DFT results

## nitrogen-vacancy–oxygen complex near the interface of Si3N4-capped polar Al0.25Ga0.75N, Al0.25Ga0.75N(0001) metal face/a-Si3N4 interface 1, 1.2 Å into the Si3N4
HSE06 results
remark: one site in one model; not checked against measurements
binding energy (positive if bound) relative to a free O atom (charge +1 before and after): 8.70 eV
binding energy (positive if bound) relative to a free O atom (Fermi level at the VBM of Al0.25Ga0.75N): 6.63 eV
binding energy (positive if bound) relative to a free O atom (Fermi level at mid-gap of Al0.25Ga0.75N): 8.70 eV
binding energy (positive if bound) relative to a free O atom (Fermi level at the CBM of Al0.25Ga0.75N): 7.33 eV